DFT results

Task: estimate the DFT (r2SCAN) result for a Zn atom (bonded to 3 O; 2.30 Å from the defect) at interstitial H (charge +1; as a hydroxyl; nearest metals Zn at 2.3 Å, Zn at 2.4 Å, Ga at 2.5 Å, Ga at 2.8 Å and In at 3.2 Å) in a-InGaZnO<sub>4</sub> cooled at a rate of 270 × 10¹² K/s (remark: not checked against measurements; a learned potential made the glass; without the cell's charged background, about 0.2 eV higher per unit of positive charge; with the core hole its sign may differ).
Answer: ΔE<sub>B</sub>(Zn 1s, initial state) with respect to the pristine-film Zn average 0.77 eV and initial-state Zn 1s core-level binding energy shift relative to the same atom in the defect-free structure 0.57 eV

Q: What does DFT (r2SCAN) give for a Zn atom (neighbours O at 1.96, 1.98, 2.02 and 2.03 Å; nearest metal Zn at 2.67 Å; 3.21 Å from the defect) at interstitial H (charge +1; as a hydroxyl; nearest metals Zn at 2.5 Å, Zn at 2.5 Å, Zn at 2.6 Å, Zn at 2.6 Å and Zn at 2.6 Å) in amorphous InZnO_x (In/Zn = 1/3) (remark: not checked against measurements; a learned potential made the glass; includes a lasting rearrangement of the glass; without the cell's charged background, about 0.2 eV higher per unit of positive charge; with the core hole its sign may differ)?
A: The ΔE<sub>B</sub>(Zn 1s, initial state) with respect to the pristine-film Zn average is -0.11 eV and the initial-state Zn 1s core-level binding energy shift relative to the same atom in the defect-free structure is 0.34 eV.

Q: What does DFT (r2SCAN) give for a Zn atom (bonded to 3 O; to 4 O without the defect; 2.49 Å from the defect) at an O vacancy holding two H (charge +2; as one H on metal and a hydroxyl; the missing O was bonded to 1 In, 1 Ga and 1 Zn; nearest metals Ga at 2.1 Å, Zn at 2.5 Å, In at 2.7 Å, Zn at 3.3 Å and Ga at 3.5 Å) in amorphous In-Ga-Zn oxide (In:Ga:Zn = 1:3:6) (remark: not checked against measurements; a learned potential made the glass; without the cell's charged background, about 0.2 eV higher per unit of positive charge; with the core hole its sign may differ)?
A: The ΔE<sub>B</sub>(Zn 1s, initial state) with respect to the pristine-film Zn average is 0.94 eV and the initial-state Zn 1s core-level binding energy shift relative to the same atom in the defect-free structure is 0.84 eV.

Task: estimate the DFT (r2SCAN) result for a Zn atom (bonded to 4 O; 3.86 Å from the defect) at an O vacancy holding one H (charge +1; as H on metal; the missing O was bonded to 4 Zn; nearest metals Zn at 2.0 Å, Zn at 2.0 Å, Zn at 2.0 Å, Zn at 3.0 Å and Zn at 3.4 Å) in amorphous phase of In-Ga-Zn-O with 1:1:4 cation stoichiometry (remark: not checked against measurements; a learned potential made the glass; without the cell's charged background, about 0.2 eV higher per unit of positive charge; with the core hole its sign may differ).
Answer: ΔE<sub>B</sub>(Zn 1s, initial state) with respect to the pristine-film Zn average 0.03 eV and initial-state Zn 1s core-level binding energy shift relative to the same atom in the defect-free structure 0.01 eV

Task: estimate the DFT (r2SCAN) result for a Zn atom (neighbours O at 1.89, 1.90 and 2.06 Å; H at 1.71 Å; nearest metal Zn at 3.08 Å; 1.71 Å from the defect) at an O vacancy holding one H (charge +1; as H on metal; the missing O was bonded to 2 In and 2 Zn; nearest metals Zn at 1.8 Å, In at 2.1 Å, In at 2.3 Å, Zn at 2.5 Å and In at 3.1 Å) in amorphous In-Ga-Zn oxide (In:Ga:Zn = 1:1:2) (remark: not checked against measurements; a learned potential made the glass; without the cell's charged background, about 0.2 eV higher per unit of positive charge; with the core hole its sign may differ).
Answer: ΔE<sub>B</sub>(Zn 1s, initial state) with respect to the pristine-film Zn average 0.66 eV and initial-state Zn 1s core-level binding energy shift relative to the same atom in the defect-free structure 0.84 eV